Formula & System & Theory & Remark & Result \\
\hline
amorphous InGaZnO$_4$ (a-InGaZnO$_4$) & O atom (bonded to 2 In and 1 Ga; 3.98 Å from the defect) at an O vacancy holding two H (charge +2; as one H on metal and a hydroxyl; the missing O was bonded to 2 Ga and 1 Zn; nearest metals Ga at 2.0 Å, Zn at 2.1 Å, Ga at 2.5 Å, Ga at 3.1 Å and In at 3.4 Å) & LAK on r2SCAN geometries & such values missed their lab check; a learned potential made the glass & oxygen-17 quadrupolar coupling C_Q 3.73 MHz \\
amorphous In-Ga-Zn oxide (In:Ga:Zn = 3:2:1) & O atom (bonded to 3 In and 1 Zn; 2.55 Å from the defect) at interstitial H (charge +1; as a hydroxyl; nearest metals In at 2.5 Å, In at 2.7 Å, In at 2.7 Å, In at 2.9 Å and Ga at 2.9 Å) & r²SCAN & such values missed their lab check; a learned potential made the glass & oxygen-17 quadrupolar coupling C_Q 3.33 MHz; asymmetry parameter η of the electric field gradient tensor 0.34 \\
non-crystalline In-Zn oxide of metal composition In:Zn = 1:3 & O atom (bonded to 1 In and 3 Zn at 1.96 to 2.07 Å), defect-free, quenched sample 4 & r2SCAN with semicore states & such values missed their lab check; a learned potential made the glass & oxygen-17 quadrupolar coupling C_Q 2.40 MHz \\
amorphous In-Ga oxide (In:Ga = 1:5) & O atom (bonded to 2 Ga; to 3 Ga without the defect; 1.85 Å from the defect) at an O vacancy (charge +2; the missing O was bonded to 3 Ga; nearest metals Ga at 2.1 Å, Ga at 2.6 Å, Ga at 2.7 Å, Ga at 3.1 Å and Ga at 3.4 Å) & LAK on r2SCAN geometries & such values missed their lab check; a learned potential made the glass; includes a lasting rearrangement of the glass & oxygen-17 quadrupolar coupling C_Q -6.64 MHz \\